DFT results

| compound | system | theory | remark | charge state with the lowest formation energy at every Fermi level in the In₀.₅Ga₀.₅As gap [e] |
|---|---|---|---|---|
| As dangling bond (backed by two Ga and one In) with added OH near the interface of Al2O3 on In0.5Ga0.5As(110) | 0.6 Å inside In₀.₅Ga₀.₅As from interface 1, the top In₀.₅Ga₀.₅As (110) surface capped by Al₂O₃ | DFT-r2SCAN | one site in one model; shallow levels aren't counted; a lower structure may be missing; the passivant doesn't stay bonded at the defect; the defect moves or rebonds away from this site; its depth differs with its charge | -2 |